Simulation summary

At the LAK on r²SCAN geometries level, an O atom (bonded to 2 In and 1 Ga; 3.78 Å from the defect) at interstitial H (charge -1; as H on metal; nearest metals Ga at 1.7 Å, Zn at 1.8 Å, Ga at 2.5 Å, In at 2.9 Å and In at 3.2 Å) in amorphous InGaZnO₄ generated with a cooling rate of 3 K/ps (remark: such values missed their lab check; a learned potential made the glass; usually not the lowest form at this charge) shows a ¹⁷O NMR quadrupolar coupling parameter C_Q of 4.99 MHz.
At the LAK on r²SCAN geometries level, an O atom (bonded to 1 In, 1 Ga and 1 Zn; 2.79 Å from the defect) at an O vacancy (charge 0; the missing O was bonded to 2 Ga and 1 Zn; nearest metals Ga at 1.4 Å, Ga at 1.5 Å, Zn at 2.1 Å, Ga at 2.8 Å and Ga at 3.7 Å) in amorphous InGaZnO_x (In/Ga/Zn molar ratio 2/1/1) (remark: such values missed their lab check; a learned potential made the glass) shows a ¹⁷O NMR quadrupolar coupling parameter C_Q of 4.73 MHz.
At the LAK on r²SCAN geometries level, an O atom (bonded to 4 In; 3.47 Å from the defect) at an O vacancy holding two H (charge +2; as one H on metal and a hydroxyl; the missing O was bonded to 4 In; nearest metals In at 2.0 Å, In at 2.3 Å, In at 2.4 Å, In at 3.0 Å and In at 3.7 Å) in In₂O₃ with an amorphous structure (remark: such values missed their lab check; a learned potential made the glass; the sign means little, as η is near 1) shows a ¹⁷O NMR quadrupolar coupling parameter C_Q of -2.19 MHz.
According to LAK on r²SCAN geometries, an O atom (bonded to 4 In; 2.85 Å from the defect) at an O vacancy (charge 0; the missing O was bonded to 1 In and 2 Ga; nearest metals Ga at 1.6 Å, In at 1.6 Å, Ga at 2.7 Å, Ga at 3.0 Å and In at 3.2 Å) in indium gallium oxide (amorphous, 1 In per 1 Ga) (remark: such values missed their lab check; a learned potential made the glass) has a ¹⁷O NMR quadrupolar coupling parameter C_Q of 1.58 MHz.
At the DFT (r2SCAN) level, an O atom (bonded to 4 In at 2.07 to 2.30 Å) in amorphous InGaZnO_x (In/Ga/Zn molar ratio 10/1/1) (defect-free, quenched sample 2) (remark: such values missed their lab check; a learned potential made the glass) shows a ¹⁷O NMR quadrupolar coupling parameter C_Q of 1.35 MHz and an asymmetry η_Q of the quadrupole coupling tensor of 0.86.
At the DFT (r2SCAN) level, an O atom (bonded to 2 In and 1 Ga; 3.88 Å from the defect) at interstitial H (charge +1; as a hydroxyl; nearest metals In at 2.5 Å, In at 2.5 Å, In at 3.0 Å, In at 3.0 Å and In at 3.0 Å) in amorphous InGaZnO_x (In/Ga/Zn molar ratio 5/1/3) (remark: such values missed their lab check; a learned potential made the glass; the sign means little, as η is near 1) shows a ¹⁷O NMR quadrupolar coupling parameter C_Q of -4.38 MHz and an asymmetry η_Q of the quadrupole coupling tensor of 0.99.
According to LAK on r²SCAN geometries, an O atom (bonded to 1 In, 1 Ga and 1 Zn; 2.91 Å from the defect) at interstitial H (charge +1; as a hydroxyl; nearest metals Ga at 2.2 Å, Ga at 2.5 Å, Ga at 2.7 Å, In at 2.8 Å and Ga at 3.3 Å) in amorphous InGaZnO_x (In/Ga/Zn molar ratio 2/2/1) (remark: such values missed their lab check; a learned potential made the glass) has a ¹⁷O NMR quadrupolar coupling parameter C_Q of 4.68 MHz.
According to DFT (r2SCAN), an O atom (bonded to 2 In and 2 Zn; 3.46 Å from the defect) at interstitial H (charge -1; as a hydroxyl; nearest metals Zn at 2.2 Å, In at 2.6 Å, Zn at 2.9 Å, In at 3.1 Å and In at 3.1 Å) in amorphous In-Zn oxide (In:Zn = 2:1) (remark: such values missed their lab check; a learned potential made the glass; the structure isn't a minimum in HSE06; it may ionize in a larger cell; metals trap two of the electrons, and in HSE06 such forms are almost never as stable as charge +1; includes a lasting rearrangement of the glass) has a ¹⁷O NMR quadrupolar coupling parameter C_Q of -2.75 MHz and an asymmetry η_Q of the quadrupole coupling tensor of 0.62.
At the LAK on r²SCAN geometries level, an O atom (bonded to 3 In and 1 Zn; 3.18 Å from the defect) at an O vacancy (charge 0; the missing O was bonded to 1 In, 1 Ga and 2 Zn; nearest metals Ga at 1.7 Å, Zn at 1.9 Å, Zn at 2.0 Å, In at 2.9 Å and Ga at 3.2 Å) in amorphous InGaZnO_x (In/Ga/Zn molar ratio 4/2/3) (remark: such values missed their lab check; a learned potential made the glass) shows a ¹⁷O NMR quadrupolar coupling parameter C_Q of 3.04 MHz.
At the DFT (r2SCAN) level, an O atom (bonded to 2 Ga and 1 Zn; 3.92 Å from the defect) at interstitial H (charge +1; as a hydroxyl; nearest metals Ga at 2.4 Å, Zn at 2.5 Å, Zn at 2.5 Å, Zn at 2.6 Å and Zn at 2.8 Å) in amorphous Ga-Zn oxide (Ga:Zn = 1:2) (remark: such values missed their lab check; a learned potential made the glass; includes a lasting rearrangement of the glass) shows a ¹⁷O NMR quadrupolar coupling parameter C_Q of 5.43 MHz and an asymmetry η_Q of the quadrupole coupling tensor of 0.02.